When Li4S3OH4 (Pm) is calculated with DFT (LDA) (remark: doubtful: it includes the strain energy of another functional's geometry), the excess enthalpy over a mechanical mixture of Ama2 LiOH and Ama2 LiSH is 20.66 meV per atom.